DFT results

compound, symmetry, system, theory, remark, result
Zr2Ti3Ge4, "P21/c, no. 14", at p = 2 GPa, r²SCAN, -, density of states within about 0.4 eV of the Fermi level 0.577 states/eV per atom
Nb2CrMn3Co6, "C2/m, no. 12", -, GGA-PBEsol, -, density of states within about 0.4 eV of the Fermi level 0.802 states/eV per atom; spin polarisation near the Fermi level 21.10 %; largest spin moment on one atom 3.050 μB
La5ZnPb3, "P63/mcm, no. 193", +1.6% equibiaxial strain in (0001), HSE12, -, density of states within about 0.4 eV of the Fermi level 0.740 states/eV per atom
Zr4HfTaMo2C8, "C2/m, no. 12", -1% equibiaxial strain in (001), BEEF-vdW, -, density of states within about 0.4 eV of the Fermi level 0.341 states/eV per atom
Ba2ScSnO6, P4/mmm, P4/mmm order with 33% unlike pairs, GGA-PBEsol, -, density of states within about 0.4 eV of the Fermi level 0.706 states/eV per atom; energy relative to the Fm-3m order 20.25 meV/atom
Zr3VSe8, "R-3m, no. 166", -, TM, -, density of states within about 0.4 eV of the Fermi level 0.360 states/eV per atom; spin polarisation near the Fermi level 65.39 %; largest spin moment on one atom 1.326 μB
Cu4Al, "P213, no. 198", -, v2-sregTM, doubtful, density of states within about 0.4 eV of the Fermi level 0.307 states/eV per atom
Mg3IrO6, "R-3, no. 148", +1% equibiaxial strain in (0001), OFR2, -, density of states within about 0.4 eV of the Fermi level 0.623 states/eV per atom
Sn6TeSe, "Pmm2, no. 25", -, GGA-PBEsol, doubtful, density of states within about 0.4 eV of the Fermi level 0.410 states/eV per atom
Ni2Pd2GeSi, "P4/mmm, no. 123", -, WC, -, density of states within about 0.4 eV of the Fermi level 0.466 states/eV per atom
Al3B4Sb5As2, "Imm2, no. 44", -, AM05, -, density of states within about 0.4 eV of the Fermi level 0.072 states/eV per atom
VHfS4, "I-4, no. 82", FM ordering, WC, "doubtful: the average over energy may be far from the value at the Fermi level itself, and can even change the other way", density of states within about 0.4 eV of the Fermi level 0.490 states/eV per atom